Simulation summary

CsTi2Sb2 [I4/mmm]
functional: the learned potential PET-MAD, at its own relaxed structure and not DFT's
volume, as a learned potential alone relaxes it: 31.50 Å³ per atom
formation energy, as a learned potential alone relaxes it: -0.535 eV per atom
energy above rivals, as a learned potential alone relaxes it: 54 meV per atom

LuNi8BeSi4 [I4/mcm]
functional: a learned potential, which relaxed it where DFT didn't
volume, as a learned potential alone relaxes it: 11.69 Å³ per atom
formation energy, as a learned potential alone relaxes it: -0.591 eV per atom
energy above rivals, as a learned potential alone relaxes it: 54 meV per atom

Ti7Ta2C6 [R-3]
functional: a learned potential, which relaxed it where DFT didn't
volume, as a learned potential alone relaxes it: 12.15 Å³ per atom
formation energy, as a learned potential alone relaxes it: -0.771 eV per atom
energy above rivals, as a learned potential alone relaxes it: 50 meV per atom

Y2ZnThO6 [Cmc21]
functional: the learned potential PET-MAD, at its own relaxed structure and not DFT's
volume, as a learned potential alone relaxes it: 13.81 Å³ per atom
formation energy, as a learned potential alone relaxes it: -3.479 eV per atom
energy above rivals, as a learned potential alone relaxes it: 49 meV per atom

MnCrSe2Br [Pnma]
functional: a learned potential, which relaxed it where DFT didn't
volume, as a learned potential alone relaxes it: 22.52 Å³ per atom
formation energy, as a learned potential alone relaxes it: -0.801 eV per atom
energy above rivals, as a learned potential alone relaxes it: 150 meV per atom

KEuAu5Ge3 [P4mm]
functional: the learned potential PET-OMATPES, at its own relaxed structure and not DFT's
volume, as a learned potential alone relaxes it: 21.94 Å³ per atom
formation energy, as a learned potential alone relaxes it: -0.389 eV per atom
energy above rivals, as a learned potential alone relaxes it: 33 meV per atom

EuBe2Si2O7 [P1]
functional: the learned potential PET-OMATPES, at its own relaxed structure and not DFT's
volume, as a learned potential alone relaxes it: 10.67 Å³ per atom
formation energy, as a learned potential alone relaxes it: -2.975 eV per atom
energy above rivals, as a learned potential alone relaxes it: 114 meV per atom

La12Ir5Al2 [Imm2]
functional: the learned potential PET-MAD, at its own relaxed structure and not DFT's
volume, as a learned potential alone relaxes it: 29.39 Å³ per atom
formation energy, as a learned potential alone relaxes it: -0.537 eV per atom
energy above rivals, as a learned potential alone relaxes it: 124 meV per atom

NaLaVO4 [P4/nmm]
functional: a learned potential, which relaxed it where DFT didn't
volume, as a learned potential alone relaxes it: 12.68 Å³ per atom
formation energy, as a learned potential alone relaxes it: -2.944 eV per atom
energy above rivals, as a learned potential alone relaxes it: 25 meV per atom

NaMoSbO6 [P3]
functional: the learned potential PET-MAD, at its own relaxed structure and not DFT's
volume, as a learned potential alone relaxes it: 13.31 Å³ per atom
formation energy, as a learned potential alone relaxes it: -1.800 eV per atom
energy above rivals, as a learned potential alone relaxes it: 104 meV per atom

RhHgPb [P4/mbm]
functional: the learned potential PET-MAD, at its own relaxed structure and not DFT's
volume, as a learned potential alone relaxes it: 21.62 Å³ per atom
formation energy, as a learned potential alone relaxes it: -0.090 eV per atom
energy above rivals, as a learned potential alone relaxes it: 21 meV per atom

Sr3Fe2AlO8 [P4/mmm]
functional: a learned potential, which relaxed it where DFT didn't
volume, as a learned potential alone relaxes it: 12.05 Å³ per atom
formation energy, as a learned potential alone relaxes it: -2.651 eV per atom
energy above rivals, as a learned potential alone relaxes it: 57 meV per atom

Fe2AsO5 [I41/amd]
functional: the learned potential PET-OMATPES, at its own relaxed structure and not DFT's
volume, as a learned potential alone relaxes it: 12.13 Å³ per atom
formation energy, as a learned potential alone relaxes it: -1.433 eV per atom
energy above rivals, as a learned potential alone relaxes it: 8 meV per atom

CaGe2 (calcium digermanide) [P4/nmm]
functional: the learned potential PET-MAD, at its own relaxed structure and not DFT's
volume, as a learned potential alone relaxes it: 23.65 Å³ per atom
formation energy, as a learned potential alone relaxes it: -0.287 eV per atom
energy above rivals, as a learned potential alone relaxes it: 270 meV per atom

GdMgPt6 [Fm-3m]
functional: the learned potential PET-OMATPES, at its own relaxed structure and not DFT's
volume, as a learned potential alone relaxes it: 16.44 Å³ per atom
formation energy, as a learned potential alone relaxes it: -0.772 eV per atom
energy above rivals, as a learned potential alone relaxes it: 52 meV per atom

TmMg3In4 [Cmmm]
functional: a learned potential, which relaxed it where DFT didn't
volume, as a learned potential alone relaxes it: 22.98 Å³ per atom
formation energy, as a learned potential alone relaxes it: -0.217 eV per atom
energy above rivals, as a learned potential alone relaxes it: 68 meV per atom

NaPd2In3 [R-3m]
functional: the learned potential PET-MAD, at its own relaxed structure and not DFT's
volume, as a learned potential alone relaxes it: 23.37 Å³ per atom
formation energy, as a learned potential alone relaxes it: -0.381 eV per atom
energy above rivals, as a learned potential alone relaxes it: 118 meV per atom

LaMgAlSn [P-3m1]
functional: a learned potential, which relaxed it where DFT didn't
volume, as a learned potential alone relaxes it: 27.18 Å³ per atom
formation energy, as a learned potential alone relaxes it: -0.480 eV per atom
energy above rivals, as a learned potential alone relaxes it: 118 meV per atom

ThHfAs [P4/nmm]
functional: the learned potential PET-MAD, at its own relaxed structure and not DFT's
volume, as a learned potential alone relaxes it: 23.45 Å³ per atom
formation energy, as a learned potential alone relaxes it: -0.957 eV per atom
energy above rivals, as a learned potential alone relaxes it: 99 meV per atom

EuPO3 [C2/m]
functional: a learned potential, which relaxed it where DFT didn't
volume, as a learned potential alone relaxes it: 17.17 Å³ per atom
formation energy, as a learned potential alone relaxes it: -2.936 eV per atom
energy above rivals, as a learned potential alone relaxes it: 161 meV per atom

Ca13Pt2Ag3 [Immm]
functional: a learned potential, which relaxed it where DFT didn't
volume, as a learned potential alone relaxes it: 31.40 Å³ per atom
formation energy, as a learned potential alone relaxes it: -0.279 eV per atom
energy above rivals, as a learned potential alone relaxes it: 52 meV per atom

MoNiAs [P-62m]
functional: the learned potential PET-OMATPES, at its own relaxed structure and not DFT's
volume, as a learned potential alone relaxes it: 13.32 Å³ per atom
formation energy, as a learned potential alone relaxes it: -0.192 eV per atom
energy above rivals, as a learned potential alone relaxes it: 43 meV per atom

NaLiP2O6 [C222]
functional: a learned potential, which relaxed it where DFT didn't
volume, as a learned potential alone relaxes it: 12.71 Å³ per atom
formation energy, as a learned potential alone relaxes it: -2.476 eV per atom
energy above rivals, as a learned potential alone relaxes it: 84 meV per atom

Na5Fe2P4 [I222]
functional: a learned potential, which relaxed it where DFT didn't
volume, as a learned potential alone relaxes it: 20.54 Å³ per atom
formation energy, as a learned potential alone relaxes it: -0.318 eV per atom
energy above rivals, as a learned potential alone relaxes it: 157 meV per atom

CaBeO4H4 [Fdd2]
functional: the learned potential PET-MAD, at its own relaxed structure and not DFT's
volume, as a learned potential alone relaxes it: 8.34 Å³ per atom
formation energy, as a learned potential alone relaxes it: -1.876 eV per atom
energy above rivals, as a learned potential alone relaxes it: 50 meV per atom

Pt3Au [R-3m]
functional: the learned potential PET-MAD, at its own relaxed structure and not DFT's
volume, as a learned potential alone relaxes it: 15.91 Å³ per atom
formation energy, as a learned potential alone relaxes it: 0.018 eV per atom
energy above rivals, as a learned potential alone relaxes it: 18 meV per atom

SrMn2O4 [P21/m]
functional: a learned potential, which relaxed it where DFT didn't
volume, as a learned potential alone relaxes it: 11.40 Å³ per atom
formation energy, as a learned potential alone relaxes it: -2.383 eV per atom
energy above rivals, as a learned potential alone relaxes it: 53 meV per atom

Y2Pt5Si3 [Ibam]
functional: a learned potential, which relaxed it where DFT didn't
volume, as a learned potential alone relaxes it: 17.17 Å³ per atom
formation energy, as a learned potential alone relaxes it: -1.073 eV per atom
energy above rivals, as a learned potential alone relaxes it: 34 meV per atom

Tl7Fe2O2Cl8 [I4/mmm]
functional: a learned potential, which relaxed it where DFT didn't
volume, as a learned potential alone relaxes it: 24.22 Å³ per atom
formation energy, as a learned potential alone relaxes it: -1.161 eV per atom
energy above rivals, as a learned potential alone relaxes it: 35 meV per atom

BeCN2 [Cm]
functional: a learned potential, which relaxed it where DFT didn't
volume, as a learned potential alone relaxes it: 11.04 Å³ per atom
formation energy, as a learned potential alone relaxes it: -0.417 eV per atom
energy above rivals, as a learned potential alone relaxes it: 126 meV per atom

Na15Mn2O3 [P-3m1]
functional: a learned potential, which relaxed it where DFT didn't
volume, as a learned potential alone relaxes it: 25.92 Å³ per atom
formation energy, as a learned potential alone relaxes it: -0.547 eV per atom
energy above rivals, as a learned potential alone relaxes it: 96 meV per atom

BaSrF4 [P21/c]
functional: a learned potential, which relaxed it where DFT didn't
volume, as a learned potential alone relaxes it: 15.97 Å³ per atom
formation energy, as a learned potential alone relaxes it: -4.190 eV per atom
energy above rivals, as a learned potential alone relaxes it: 42 meV per atom